We ran r2SCAN molecular dynamics on the recoil ejection of O from the surface of rearranged form of amorphous HfO2 with F (kick along the outward normal to the O atom, which has 3 O-Hf bonds to the surface and lies 3.15 Å below the highest atom, 1.19 nm² cell at 0 K) (remark: not checked against measurements; a learned potential made the glass) and found that its estimated outward kinetic energy of the ejected O atom after a recoil of 10.84 eV is 0.38 eV and its estimated outward kinetic energy of the ejected O atom after a recoil of 13.77 eV is 3.54 eV.